* CdI2-type TiCl2, T = 300 K: r2SCAN+U+rVV10 median speed (heat carriers along the best direction) 2.2 km/s, median lifetime (heat carriers along the best direction) 8.9 ps
* SiSe2 (P21/c), at 600 K: r2SCAN+rVV10 median speed (heat carriers along the worst direction) 1.0 km/s, median lifetime (heat carriers along the worst direction) 8.8 ps
* Al5Sb3Te3 (#25), T = 600 K: r2SCAN+rVV10 median speed (heat carriers along the best direction) 1.5 km/s, median lifetime (heat carriers along the best direction) 12 ps
* BaSi(PO4)2 (#12), T = 300 K: r²SCAN median speed (heat carriers along the worst direction) 2.4 km/s, median lifetime (heat carriers along the worst direction) 11 ps
* BaSi4O9 (P321), at 600 K: r²SCAN median speed (heat carriers along the best direction) 2.3 km/s, median lifetime (heat carriers along the best direction) 2.0 ps
* SrGa2Se2S2 (#66), T = 300 K: r2SCAN+rVV10 median speed (heat carriers along the worst direction) 1.6 km/s, median lifetime (heat carriers along the worst direction) 18 ps
* Ca3Mg2Cu2Sb4 (#164), T = 600 K: r2SCAN+rVV10 median speed (heat carriers along the best direction) 1.7 km/s, median lifetime (heat carriers along the best direction) 4.1 ps
* LaZnPO (#129), T = 300 K: r²SCAN median speed (heat carriers along the best direction) 1.9 km/s, median lifetime (heat carriers along the best direction) 12 ps
* Y3CrS6 (Pnnm), at 300 K: r²SCAN median speed (heat carriers along the best direction) 2.2 km/s, median lifetime (heat carriers along the best direction) 5.1 ps
* ScPS4 (#2), T = 600 K: r2SCAN+rVV10 median speed (heat carriers along the worst direction) 1.5 km/s, median lifetime (heat carriers along the worst direction) 11 ps
* alpha-PtO2 (#164), T = 600 K: r2SCAN+rVV10 median speed (heat carriers along the best direction) 3.5 km/s, median lifetime (heat carriers along the best direction) 27 ps
* La2NTeF (#119), T = 600 K: r²SCAN median speed (heat carriers along the best direction) 1.7 km/s, median lifetime (heat carriers along the best direction) 3.0 ps